First-principles data

BiLa<sub>2</sub>O<sub>2</sub> [Cmcm], temperature: 300, bands: hse06, doping: 20 | Boltzmann transport with scattering in proportion to the density of states (r²SCAN's bands fitted to HSE06's, with spin-orbit coupling) | n-type Seebeck coefficient S (n = 10²⁰ cm⁻³, T = 300 K, scattering rate ∝ DOS) 5 μV/K | Seebeck coefficient at 300 K and a hole concentration of 10²⁰ cm⁻³ (scattering rate proportional to the DOS) 97 μV/K